| compound | symmetry | case | method | remark | result |
|---|---|---|---|---|---|
| orthorhombic Ga₄NAs₃ | Amm2, no. 38 | - | r2SCAN-L | - | DOS within ~0.2 eV of EF 0.118 states/eV per atom |
| trigonal Cu₂HfP₂ | P3̄m1, no. 164 | at 2 GPa | optB88-vdW | - | DOS within ~0.2 eV of EF 0.123 states/eV per atom |
| tetragonal SrCoRuGe₂ | I4̄m2, no. 119 | - | GGA-PBEsol | - | DOS within ~0.2 eV of EF 0.516 states/eV per atom; Voigt–Reuss–Hill shear modulus 58.10 GPa; aggregate Young's modulus Y (VRH) 143.8 GPa; elastic tensor component C11 179.7 GPa; elastic tensor component C12 69.72 GPa; elastic tensor component C13 58.33 GPa |
| cubic RbRaF₆ | Pm3̄, no. 200 | ε_[001] = +1%, uniaxial | GGA-PBEsol | - | DOS within ~0.2 eV of EF 1.392 states/eV per atom; strain energy per atom 0.209 meV/atom; longitudinal stress in uniaxial tension (+) or compression (−) 0.298 GPa |
| orthorhombic Ca₂Pd₂Ag | Immm, no. 71 | - | rev-vdW-DF2 | - | DOS within ~0.2 eV of EF 0.331 states/eV per atom |
| Sb2AlP2As | P-3m1 | - | TM | - | DOS within ~0.2 eV of EF 0.369 states/eV per atom |
| hexagonal NbCu | P6₃/mmc, no. 194 | - | r²SCAN | - | DOS within ~0.2 eV of EF 0.533 states/eV per atom; average band velocity magnitude at EF 2.986 10⁵ m/s; orientationally averaged unscreened plasma frequency 2.793 eV; basal-plane Drude plasma energy ħω_p 2.840 eV; bare c-axis plasma frequency ωp,c 2.695 eV; product of resistivity and electron mean free path, averaged over directions 26.30 10⁻¹⁶ Ω m² |
| YZrC2 | P4/mmm | on the lattice of YZrN2 | vdW-DF-cx | - | DOS within ~0.2 eV of EF 0.381 states/eV per atom; average band velocity magnitude at EF 6.763 10⁵ m/s |
| tetragonal SrPd₂Au₄ | I4/mmm, no. 139 | - | r2SCAN-L | - | DOS within ~0.2 eV of EF 0.344 states/eV per atom |
| Ag3ZnAl6 | P-3m1 | - | WC | doubtful | DOS within ~0.2 eV of EF 0.301 states/eV per atom |
| orthorhombic Ti₃Nb₃Si₄ | Amm2, no. 38 | - | SCAN | - | DOS within ~0.2 eV of EF 0.363 states/eV per atom |
| B2 CoGa | Pm3̄m, no. 221 | +2% [001] uniaxial strain, lateral dimensions fixed | HSE | - | DOS within ~0.2 eV of EF 0.306 states/eV per atom; average band velocity magnitude at EF 3.851 10⁵ m/s; strain energy per atom 4.422 meV/atom; longitudinal stress in uniaxial tension (+) or compression (−) 5.647 GPa |
| rhombohedral CaCu | R3̄m, no. 166 | - | rev-vdW-DF2 | - | DOS within ~0.2 eV of EF 0.588 states/eV per atom |
| 1T-VSe₂ | - | biaxial ε∥ = +0.8%, (0001) plane | MN15-L | - | DOS within ~0.2 eV of EF 0.467 states/eV per atom; average band velocity magnitude at EF 1.850 10⁵ m/s; spin polarization near the Fermi level 84.27 %; largest local magnetic moment (spin contribution) 1.639 μ_B |
| rhombohedral BeCu₄S₄Te | R3m, no. 160 | - | r2SCAN+D4 | - | DOS within ~0.2 eV of EF 0.548 states/eV per atom |
| orthorhombic Sc₃RuGaAl₂Ge₂ | Amm2, no. 38 | - | rSCAN | - | DOS within ~0.2 eV of EF 0.232 states/eV per atom |